{"compound": "MgHgS2", "space_group": "Cm", "system": "holes", "method": "HSE06 with spin–orbit coupling", "absolute Seebeck coefficient S(T = 900 K) at doping level N = 1e+18 cm⁻³ [μV/K]": 724, "absolute Seebeck coefficient S(T = 900 K) at doping level N = 1e+19 cm⁻³ [μV/K]": 526, "absolute Seebeck coefficient S(T = 900 K) at doping level N = 1e+20 cm⁻³ [μV/K]": 332, "absolute Seebeck coefficient S(T = 900 K) at doping level N = 1e+21 cm⁻³ [μV/K]": 162}
{"compound": "Li₂MgBr₄", "space_group": "Cmmm", "system": "hole carriers", "method": "r2SCAN with spin–orbit coupling", "absolute Seebeck coefficient S(T = 900 K) at doping level N = 1e+18 cm⁻³ [μV/K]": 799, "absolute Seebeck coefficient S(T = 900 K) at doping level N = 1e+19 cm⁻³ [μV/K]": 601, "absolute Seebeck coefficient S(T = 900 K) at doping level N = 1e+20 cm⁻³ [μV/K]": 403, "absolute Seebeck coefficient S(T = 900 K) at doping level N = 1e+21 cm⁻³ [μV/K]": 212}
{"compound": "BaAgScS3", "space_group": "P21/m", "system": "holes", "method": "HSE06 with spin–orbit coupling", "absolute Seebeck coefficient S(T = 900 K) at doping level N = 1e+18 cm⁻³ [μV/K]": 649, "absolute Seebeck coefficient S(T = 900 K) at doping level N = 1e+19 cm⁻³ [μV/K]": 451, "absolute Seebeck coefficient S(T = 900 K) at doping level N = 1e+20 cm⁻³ [μV/K]": 256, "absolute Seebeck coefficient S(T = 900 K) at doping level N = 1e+21 cm⁻³ [μV/K]": 82}
{"compound": "Bi₂O(SO₄)₂", "space_group": "P1̄", "system": "free carriers (electrons)", "method": "DFT-HSE06", "absolute Seebeck coefficient S(T = 900 K) at doping level N = 1e+18 cm⁻³ [μV/K]": -656, "absolute Seebeck coefficient S(T = 900 K) at doping level N = 1e+19 cm⁻³ [μV/K]": -458, "absolute Seebeck coefficient S(T = 900 K) at doping level N = 1e+20 cm⁻³ [μV/K]": -258, "absolute Seebeck coefficient S(T = 900 K) at doping level N = 1e+21 cm⁻³ [μV/K]": -52}
{"compound": "K₄BeP₂", "space_group": "R3̄m", "system": "hole carriers", "method": "r2SCAN with spin–orbit coupling", "absolute Seebeck coefficient S(T = 900 K) at doping level N = 1e+18 cm⁻³ [μV/K]": 825, "absolute Seebeck coefficient S(T = 900 K) at doping level N = 1e+19 cm⁻³ [μV/K]": 631, "absolute Seebeck coefficient S(T = 900 K) at doping level N = 1e+20 cm⁻³ [μV/K]": 433, "absolute Seebeck coefficient S(T = 900 K) at doping level N = 1e+21 cm⁻³ [μV/K]": 231}
{"compound": "BaSn(PO₄)₂", "space_group": "C2/m", "system": "free carriers (electrons)", "method": "HSE06 with spin–orbit coupling", "absolute Seebeck coefficient S(T = 900 K) at doping level N = 1e+18 cm⁻³ [μV/K]": -588, "absolute Seebeck coefficient S(T = 900 K) at doping level N = 1e+19 cm⁻³ [μV/K]": -391, "absolute Seebeck coefficient S(T = 900 K) at doping level N = 1e+20 cm⁻³ [μV/K]": -205, "absolute Seebeck coefficient S(T = 900 K) at doping level N = 1e+21 cm⁻³ [μV/K]": -82}
{"compound": "NaSb", "space_group": "P21/c", "system": "holes", "method": "r2SCAN with spin–orbit coupling", "remark": "The undoped crystal's own electrons and holes change the coefficient by 10 μV/K or more up to 10¹⁸ per cm³ at 600 K and up to 10¹⁹ at 900 K, and the second set's often at heavier doping and lower temperature too. Those values, of which some even have their sign reversed, hang on the gap, and on giving electrons and holes the same relaxation time. r2SCAN usually makes a gap too narrow. HSE06 gives these bands a gap of 0.89 eV", "absolute Seebeck coefficient S(T = 900 K) at doping level N = 1e+18 cm⁻³ [μV/K]": -77, "absolute Seebeck coefficient S(T = 900 K) at doping level N = 1e+19 cm⁻³ [μV/K]": 383, "absolute Seebeck coefficient S(T = 900 K) at doping level N = 1e+20 cm⁻³ [μV/K]": 320, "absolute Seebeck coefficient S(T = 900 K) at doping level N = 1e+21 cm⁻³ [μV/K]": 132}
{"compound": "SrBiF5", "space_group": "C2/c", "system": "holes", "method": "HSE06 with spin–orbit coupling", "absolute Seebeck coefficient S(T = 900 K) at doping level N = 1e+18 cm⁻³ [μV/K]": 722, "absolute Seebeck coefficient S(T = 900 K) at doping level N = 1e+19 cm⁻³ [μV/K]": 524, "absolute Seebeck coefficient S(T = 900 K) at doping level N = 1e+20 cm⁻³ [μV/K]": 325, "absolute Seebeck coefficient S(T = 900 K) at doping level N = 1e+21 cm⁻³ [μV/K]": 131}